Calculated properties

With scalar-relativistic CCSD(T), we obtain for an isolated system of one neutral neon atom and one neutral titanium atom (lowest electronic state found, spin-unrestricted) (remark: unlike r2SCAN's) a difference between the numbers of majority- and minority-spin electrons at 0.125 Å of 0.00, a difference between the numbers of majority- and minority-spin electrons at 0.15 Å of 0.00, a difference between the numbers of majority- and minority-spin electrons at 1.8 Å of 2, a difference between the numbers of majority- and minority-spin electrons at 2 Å of 2, a difference between the numbers of majority- and minority-spin electrons at 2.2 Å of 2 and a difference between the numbers of majority- and minority-spin electrons at 2.4 Å of 2.
With scalar-relativistic ωB97M-V, we obtain for an isolated system of one neutral bromine atom and one neutral xenon atom (lowest electronic state found, spin-unrestricted) (remark: unlike r2SCAN's) a difference between the numbers of majority- and minority-spin electrons at 0.5 Å of 3.